Simulation summary

r2SCAN meta-GGA run on MgSrO2 [Pnma], (201) facet finished: γ_surf = 1.18 J/m²
r2SCAN meta-GGA run on CdSnO4H2 [Cm], (201) facet (remark: may be polar) finished: γ_surf = 0.83 J/m²
DFT (PBEsol) run on Zr18O4N17 [C2/m], (001) facet finished: γ_surf = 0.18 J/m²
r2SCAN meta-GGA run on YBaHO2 [P4/mmm], (001) facet finished: γ_surf = 0.52 J/m²